DFT results

C<sub>14</sub>H<sub>10</sub>N<sub>2</sub> in No. 14
functional: r²SCAN+D3(BJ)
remark: without LO-TO splitting
highest Γ-point phonon frequency: 3574 1/cm

Au<sub>8</sub>Zn<sub>2</sub>Tl in No. 12
functional: PBEsol
remark: without LO-TO splitting
highest Γ-point phonon frequency: 206 1/cm